DFT results

| Compound | Case | Theory | Remark | Number of contacts per unit area between film Zr and electrode O atoms [per nm²] | Shortest Zr(film)–O(electrode) distance [Å] | Interatomic distance averaged over Zr(film)···O(electrode) contacts [Å] | Number of contacts per unit area between film Zr and electrode Ir atoms [per nm²] | Shortest Zr(film)–Ir(electrode) distance [Å] | Interatomic distance averaged over Zr(film)···Ir(electrode) contacts [Å] |
|---|---|---|---|---|---|---|---|---|---|
| a shorted capacitor of polar (Pca21) Hf0.5Zr0.5O2 (001) between O-ended IrO2(100) electrodes | 4 cation planes thick, ordered alloy, rutile IrO2 strained to fit the film, abrupt single-domain model, polarization counted from cubic fluorite, polarity named as it started, at the interface that the polarization points away from | r2SCAN+rVV10 | not checked against measurements; the film distorted out of its phase; the film reconstructed here | 5.0 | 2.12 | 2.29 | 7.6 | 2.83 | 3.35 |